{"compound": "cubic Y2O3", "space_group": "#206", "system": "calcium–zirconium defect pair (Ca_Y–Zr_Y), charge +1, spin 1/2, on the Y site with 6 O at a mean 2.28 Å and the Y site with 6 O at a mean 2.28 Å, about C1 symmetry, nucleus: Y with 6 O at 2.17 to 2.54 Å, 2.54 Å from the atom with the most spin", "method": "hybrid DFT (HSE06)", "remark": "the isotropic part lacks core polarization", "yttrium-89 principal hyperfine coupling closest to zero [MHz]": 4.58, "⁸⁹Y hyperfine A-tensor eigenvalue of second-largest magnitude [MHz]": 10.6, "largest-magnitude principal component of A(⁸⁹Y) [MHz]": 10.8}